First-principles data

crystal & symmetry & system & method & remark & result \\
\hline
gaseous ZrF & - & name: zirconium monofluoride & ωB97M-V//ωB97X-D3(BJ) & a ground state's spin is unsure & electronic energy of the quartet relative to the doublet 0.16 eV \\
tungsten (W) & Im-3m & [110] tensile deformation with full transverse and shear relaxation & DFT-r2SCAN & past the first instability in r2SCAN & strain energy (at 22.5% tensile strain) 689.6 meV/atom; strain energy (at 25% tensile strain) 811.1 meV/atom; strain energy (at 27.5% tensile strain) 933.8 meV/atom; strain energy (at 30% tensile strain) 1056.2 meV/atom; strain energy (at 32.5% tensile strain) 1177.2 meV/atom; strain energy (at 35% tensile strain) 1295.5 meV/atom \\
wurtzite AlN & P63mc & vacancy of Al, charge -3, atom: Al with 4 N at 1.78 to 1.92 Å, 3.1 Å from the defect & PBEsol ΔSCF on r²SCAN geometries & such values missed their lab check, which had only other elements & core-level Al 2p binding-energy shift (relative to the perfect crystal) -1.71 eV \\
SiO$_{2}$ film on a relaxed Si$_{0.25}$Ge$_{0.75}$(001) substrate & - & Ge atom (bonded to 1 Si at 2.40 Å and 3 Ge at 2.44 to 2.45 Å; 9.0 Å into the Si0.25Ge0.75 from the interface) in a stack & PBEsol ΔSCF on HSE06 geometries & atoms' shifts narrowly missed their lab check; one small model of the interface; the alloy is an ordered stand-in & core-level Ge 2p binding-energy shift (relative to the mean line inside the Si0.25Ge0.75) 0.00 eV; initial-state part of the Ge 2p shift (relative to the mean line inside the Si0.25Ge0.75) 0.00 eV; final-state (screening) part of the Ge 2p shift (relative to the mean line inside the Si0.25Ge0.75) 0.00 eV \\